formula	space group	system	theory	calculated smallest direct gap [eV]
Bi2LiNaSe4	P4mm	-	HSE06@PBE	0.462
Cs6S2ICl	P-6m2	-	PBE	1.791
Li7NaO4	P-43m	sheared by +4.5% between the [110] and [001] axes	PBE+D4	4.340
Zn5HgSTe5	P3m1	-	HSEsol	0.588